{"formula": "Cu2Cr3GeS8", "sg": "R-3m", "case": "at 600 K", "xc": "r²SCAN", "remark": "metallic, and in good metals electrons carry most of the heat; the lattice part leaves out scattering by electrons, so may be too high", "κL,a [W/(m K)]": 6.0, "κph ∥ b [W/(m K)]": 6.0, "κ_lat (c axis) [W/(m K)]": 5.8}